BAl3As2P2 [Pm, no. 6] by GFN1-xTB (tight binding) → bulk modulus 80 GPa
Cu3ZrS4 [P-43m, no. 215] by PET-OMat-S (machine-learned potential) → bulk modulus 36 GPa
IrPtCo8 [P3m1, no. 156] by SevenNet-0 (machine-learned potential) → bulk modulus 224 GPa
Zn2Ag5 [I4/mmm, no. 139] by r²SCAN → bulk modulus 103 GPa
La2RbCsO4 [P-6m2, no. 187] by SevenNet-l3i5 (machine-learned potential) → bulk modulus 63 GPa
BiCa4S2Cl [I4/mmm, no. 139] by HSE → bulk modulus 44 GPa
PtPd2Cu [P4/mmm] by r²SCAN → bulk modulus 200 GPa
C5F3BrOS [P21/c, no. 14] by rVV10 (remark: doubtful: it relaxed to a cell whose proportions differ from the given one's by over 8%) → bulk modulus 12 GPa
AuFe2Zr3 [P4/mmm, no. 123] by PET-OMat-S (machine-learned potential) → bulk modulus 132 GPa
Al5Cu4Ir [C2/m, no. 12] by MACE-MPA-0 (machine-learned potential) → bulk modulus 132 GPa
Cd3PbS4 [Pm-3m] by r²SCAN → bulk modulus 72 GPa
ZnRh2Np2 [P4/mbm, no. 127] by GGA-PBEsol → bulk modulus 130 GPa